| Compound | Space group | Case | Functional | Remark | Result |
|---|---|---|---|---|---|
| bare a-InGaZnO4 surface | - | surface Zn atom (bonded to 3 O, and to O of the adsorbate; 1.6 Å below the adsorbate-free surface's top heavy atom) beside intact adsorbed iPrOH, coverage 0.86 per nm² | r2SCAN on r2SCAN+rVV10 geometries | one small patch, and a learned potential made the glass | Zn Bader charge (ground state) 1.31 e; net Bader charge of the core-ionized zinc atom, core-hole charge included 1.91 e |
| the reaction Ti(CH3CH(CH3)O)4(NH2)* → Ti(CH3CH(CH3)OH)(CH3CH(CH3)O)3(NH)* on N/Ti-terminated TiN(100) | - | - | harmonic transition-state theory on RPBE//rev-vdW-DF2 | - | log₁₀ of the forward rate constant k_f (s⁻¹) at 200 °C -0.8; log₁₀ of the forward rate constant k_f (s⁻¹) at 300 °C 1.6; log₁₀ of the forward rate constant k_f (s⁻¹) at 400 °C 3.4; log10(k_−1/s⁻¹), reverse step, T = 300 °C 10.9 |
| a-HfO2 slab with 6.7 surface OH per nm² | - | reaction BuSH → SBu* + H* (by S-H scission; BuSH = butanethiol), 1.19 nm² cell | r2SCAN+rVV10 | one patch of a glass that a learned potential made; the product is barely a minimum | H–O bond length of the newly formed bond in the product 1.10 angstrom; S–Hf bond length of the newly formed bond in the product 2.68 angstrom |
| Si:C (Fd-3m, 3.12 at.% substitutional, N_C = 1.5×10²¹ cm⁻³) | - | periodic array of neutral dopants, at the undoped r2SCAN lattice, no spin-orbit coupling | TASK on r2SCAN geometries | not checked against measurements | conduction band velocity renormalization v/v_undoped at the nominal Fermi level for one electron per dopant (corrected for Brillouin-zone folding) 0.95; fraction of spectral weight remaining in the unfolded conduction band at the one-electron-per-dopant filling level 90 %; site-projected CB weight on C (at the filling level for 1 electron/dopant) 3.6 %; pre-doping CB weight on the replaced atom at E_F for 1 e⁻ per dopant 3.1 % |
| Si–Si bond rupture in aqueous medium with HCl as the etching species (silicon represented by the cluster Si(SiH3)(OH)2–SiH3) | - | 3 further explicit waters, etchant at 1 mol/L, its parts already together, direct path with no adduct | r2SCAN-D4/SMD//B3LYP-D4 | this method missed its lab check | ΔG‡ at 25 °C (maximum rise in G from the reactants or any prior minimum) 110.4 kJ mol⁻¹; log10 of the per-bond transition state theory rate in s⁻¹ at 25 °C with 1 M preformed etchant complex -6.5 |
| ZnO (zinc oxide) | - | C_{O} | DD-RSH-CAM | - | zero-phonon line energy E_ZPL for capture of an electron by the defect with charge +4 2.15 eV; reorganisation energy λ for electron capture by a centre of charge +4 1.20 eV; average phonon energy for electron capture in charge state +4 47 meV; Huang–Rhys factor S (lower bound, electron capture, q = +4) 25.6; classical barrier for nonradiative electron capture in the +4 charge state 0.19 eV; peak emission energy E_em for electron capture at charge +4 (if radiative) 0.94 eV |
| gas-phase dissociative electron attachment e⁻ + RhCp(C4H6) → RhCp⁻ + 1,3-C4H6 | - | ligand: butadiene | PBE0-D3(BJ)//ωB97X-D3(BJ) | not checked against measurements | 0 K thermochemical threshold energy 2.65 eV |
| α-quartz silica | P3_221, trigonal | C_{Si}, in its lowest form at each charge | DD-r2SCAN | the supercell may bias an open shell's anisotropy; not checked against measurements | lowest eigenvalue of the elastic dipole tensor in charge state +1, with the Fermi level at the VBM (positive for lattice expansion) -7.2 eV; intermediate principal value of the elastic dipole tensor (positive = expansive) for charge state +1, Fermi level at the VBM -5.6 eV; maximum principal elastic dipole, charge +1, E_F − E_VBM = 0 (positive for expansion) 2.6 eV |
| Al(Me-amd)(CH3)2/CoAl(110) (Al/Co termination) | - | Me-amd: N,N'-dimethylacetamidinate | r2SCAN+rVV10//rev-vdW-DF2 | the same calculation in rev-vdW-DF2 missed its lab check on binding energies; a bond is so stretched that an adsorbate may be little more than its pieces; the slab's lower magnetic state isn't used | ΔG of adsorption at 200 °C and a pressure of 10 Pa, harmonic adsorbate model -0.77 eV; ΔG of adsorption at 300 °C and a pressure of 10 Pa, harmonic adsorbate model -0.44 eV; ΔG of adsorption at 400 °C and a pressure of 10 Pa, harmonic adsorbate model -0.11 eV |
| HgTl | Pm-3m, cubic | r2SCAN structure | PBEsol | - | G/A (ballistic) across (001) 0.810 ×10¹⁵ S/m²; G/A (ballistic) across (110) 0.846 ×10¹⁵ S/m²; G/A (ballistic) across (111) 0.847 ×10¹⁵ S/m² |
| atomic F adsorbed on bare Al(111) | - | coverage 0.91 per nm² | RPBE | the same calculation in r2SCAN+rVV10 missed its lab check | adsorption energy, defined as E(adsorbate/surface) − E(surface) − E(free adsorbate) -4.95 eV; binding energy relative to ½ F2 (negative = more stable than ½ F2) -3.97 eV |
| gaseous Zr(OMe)3 | - | name: trimethoxozirconium | PBE0-D3(BJ)//ωB97X-D3(BJ) | not checked against measurements | VIE 6.10 eV; adiabatic ionization potential 5.88 eV; vertical electron affinity 0.14 eV; EA_adiab 0.20 eV; vertical photodetachment energy of the anion 0.20 eV |
| amorphous SiOC (9 at.% C, no H, modeled as Si42C10O64) | - | reaction Si-O + HCl → Si-Cl + H-O of one molecule with one Si-O bond, lowest found in a search over such bonds | r2SCAN on r2SCAN+rVV10 geometries | barely checked against measurements; the glass is a bond-switching model; probably about 0.2 eV too low, to judge by coupled cluster on molecules | transition-state energy relative to the gas-phase molecule and pristine glass 0.35 eV |
| bare ruthenium(0001) | - | full inhibitor layer of aniline (bound by aniline → C6H6N* + ½ H2), 1.57 nm² cell, 1.9 molecules per nm² | optB88-vdW//r2SCAN+rVV10 | r2SCAN+rVV10 missed its lab check on layers' densities and losses | mean ΔE_rxn per molecule -2.10 eV; re-adsorption reaction energy of the least strongly bound molecule -1.85 eV |
| gaseous ZrCl3(acac)⁻ | - | doublet, anion of: (acetylacetonato)trichlorozirconium | ωB97X-D3(BJ) | - | shortest Zr–Cl bond length (central atom to ligand) 2.418 angstrom; longest Zr–Cl distance from the central atom to a ligand 2.473 angstrom; shortest Zr–O bond length (central atom to ligand) 1.980 angstrom; longest Zr–O distance from the central atom to a ligand 2.000 angstrom; smallest Cl–Zr–Cl valence angle 92 deg; largest angle subtended at Zr by two Cl atoms 119 deg |
| the aqueous reaction HF + Si(OH)(OSiH3)(NHSiH3)2 → SiH3(OH) + SiF(OH)(NHSiH3)2 | - | undissociated molecules at 1 mol/L in pure water, no explicit solvent | ωB97M-V/C-PCM//B3LYP-D4 | checked against only a few measurements | Δ_rG(25 °C) -27.1 kJ mol⁻¹ |